Calculated properties

We ran WC on ordered Hf₀.₂₅Zr₀.₇₅N (C2/m, #12) (uniaxial strain ∥ [100]: -3%) and found that its density of states within about 0.2 eV of the Fermi level is 0.314 states/eV per atom.